First-principles data

At the r2SCAN+rVV10+SOC level, CdHg2ZnTe4 (P-4m2) (+1% biaxial strain in the (110) plane) shows a volume of 33.0 Å³ per atom.